DFT results

Calculations on gaseous Al(OH2) (name: aquaaluminium) with ωB97M-V without VV10//ωB97X-D3(BJ) (remark: a structure keeps a stray imaginary mode) yield a net dipole moment of 4.39 D.